Crystal; Space group; System; Theory; Result
triclinic Hg2Zn3CdS2Se4; P1, triclinic; -; hybrid DFT (HSE06); ΔE_f -0.67 eV atom⁻¹
CsK3Hf4Te8; R3m; -; hybrid DFT (HSE06); "DOS near E_F (about ±0.4 eV) 0.395 states/eV per atom; ΔH_mix relative to KHfTe2 (R3m) and CsHfTe2 (R3m) 8.153 meV/atom"
tetragonal barium calcium telluride (BaCaTe4); P4/nbm, tetragonal; (100) surface plane, 13.8 Å thick layer; DFT (LDA); valence band maximum below the vacuum level 4.48 eV
ScPdSi; Pnma; -; hybrid DFT (HSE06); DOS near E_F (about ±0.4 eV) 0.371 states/eV per atom
trigonal Y2RhZn6 intermetallic; P-3m1, trigonal; (11-20) surface plane, 11.1 Å thick layer; DFT (r2SCAN); E_vac − E_F 4.09 eV
monoclinic hafnium nickel silicide (Hf2NiSi2); C2/m, monoclinic; (010) surface plane, 3.8 Å thick layer; SevenNet-0 (machine-learned potential); surface energy 2.17 J/m²
tetragonal potassium gold carbide (KAuC2); P42/mmc, tetragonal; -; hybrid DFT (HSE06); "unit-cell parameter a 5.164 angstrom; c-axis lattice parameter 7.819 angstrom; density 4.143 g cm⁻³; average nearest-neighbor distance 1.933 angstrom; average distance d_avg from Au to the 2 nearest atoms 1.965 angstrom"
K3SiF7; P4/mbm; neutral F vacancy (3-fold site), 44-atom cell; DFT (r2SCAN); "calculated largest energy gap near the Fermi level 3.647 eV; calculated HOMO-LUMO energy gap ΔE_HL 2.357 eV"
orthorhombic Sc2RhGa8 intermetallic; Cmmm, orthorhombic; yttrium replacing scandium (YSc), 1 in every 6 substituted; DFT (r2SCAN); DOS near E_F (about ±0.4 eV) 0.305 states/eV per atom
hexagonal Hf3Ti2In3 intermetallic; P63/mcm, hexagonal; -; hybrid DFT (HSE06); "DOS near E_F (about ±0.4 eV) 0.731 states/eV per atom; G_Hill 59.19 GPa; Hill Young's modulus E_H 151.7 GPa; c11 196.3 GPa; c12 101.9 GPa; c13 55.82 GPa"
rhombohedral Pt2NiIn4 intermetallic; R-3m, rhombohedral; -; PET-OMat-S (machine-learned potential); "c44 33.68 GPa; Hill-averaged Poisson ratio 0.388; longitudinal sound velocity v_l (polycrystalline) 3.384 km s⁻¹; v_t (polycrystal) 1.449 km s⁻¹; Θ_D (elastic) 176.7 K"
rhombohedral zirconium titanium oxide (Zr6Ti12O); R-3m, rhombohedral; -; DFT (PBEsol); "c33 189.3 GPa; c44 32.74 GPa; Hill-averaged Poisson ratio 0.362; longitudinal sound velocity v_l (polycrystalline) 5.352 km s⁻¹; v_t (polycrystal) 2.490 km s⁻¹; Θ_D (elastic) 319.5 K"
VZrCN; R-3m; -; DFT (PBEsol); "unit-cell parameter a 3.091 angstrom; c-axis lattice parameter 30.16 angstrom"
HfTiTa2Si2; Fmm2; -; DFT (PBEsol); atomic volume 16.8 Å³/atom
La5IrGa2; Pbam; neutral La vacancy (next to 2 Ir), 32-atom cell, from the pure elements; r2SCAN+D3(BJ); defect formation enthalpy ΔH_f 1.99 eV
rhombohedral BeCd4SSe4; R3m, rhombohedral; neutral selenium-site vacancy (VSe) (site 3 of 4), vs. pure elements, 40 atoms/cell; DFT (r2SCAN); defect formation enthalpy ΔH_f 2.81 eV